Computed values

Ge3TeSe2 (space group P3m1) / strained cells' levels (r²SCAN, without spin-orbit coupling) / hole deformation potential: 3.8 eV
As4 Be1 Cd1 Sn2 (space group I-4, no. 82) / r²SCAN / rigidity modulus: 34 GPa / modulus of elasticity in tension: 86 GPa
Zr2AlN MAX phase / r²SCAN / electrical resistivity at 300 K: 24 micro-ohm cm
bismuth triazide (Bi(N3)3) (space group P-1, no. 2) / r²SCAN+rVV10 / formation energy: 0.5 eV atom⁻¹
Lu2PtN2 (space group I4/mmm) / r²SCAN / mean atomic volume: 14 A^3/atom
Bi5 Na4 Sn2 (space group P2/m, no. 10), (100) surface plane / r²SCAN+rVV10 (remark: perhaps lowered by a distortion) / γ_surf: 0.2 J/m²
Cu2 O7 Sr4 (space group Cmmm, no. 65) / r²SCAN / optical dielectric constant calculated with r2SCAN: 3.97
S1 Y2 (space group P4/nmm, no. 129), (101) surface plane / r²SCAN / work function: 3.4 eV
Cu2 Ni3 Se8 (space group C2/m, no. 12), gap: HSE06, wavelength: 193, period: 100, width: 30, height: 225 / Meep, on r²SCAN / polarization extinction ratio (PER) of the wire grid at 193 nm: 46.3 dB / transmission of the wire grid at 193 nm: 17 %
In3GaO6 (space group R-3) / DD-r²SCANH with spin-orbit coupling / energy by which the lowest direct gap exceeds the band gap with the DD-r2SCANH functional: 0.07 eV
Al1 O6 Y3 (space group Cmc21, no. 36) / DD-r²SCANH with spin-orbit coupling / calculated electronic band gap: 7.3 eV
Al2 Pt5 Zn1 (space group Cmmm, no. 65) / G0W0@r²SCAN / hot-electron lifetime at 2 eV (G0W0): 11.1 fs / mean free path for inelastic scattering of 2 eV electrons at the G0W0 level: 10.3 nm / mean free path for inelastic scattering of 5 eV electrons at the G0W0 level: 3.2 nm / τ_h at 2 eV (G₀W₀): 10.4 fs / G0W0 hole inelastic mean free path at 2 eV: 2.6 nm